Computed values

PBEsol gives NaSrAlH6 in F-43m (+4.5% shear strain between [001] and [110]) a frequency of the lowest Γ-point optical mode (negative values denote imaginary frequencies) of 59.99 cm⁻¹, a ⟨ε∞⟩ of 4.139 and an orientationally averaged refractive index in the long-wavelength limit of 2.034.